First-principles data

Formula, Symmetry, System, Functional, Defect formation energy [eV]
TiNi2Al5, I4/mmm, "neutral Al vacancy (V(Al)) (13-fold site), 32-atom supercell, referenced to the pure elements", r2SCAN+rVV10, 2.74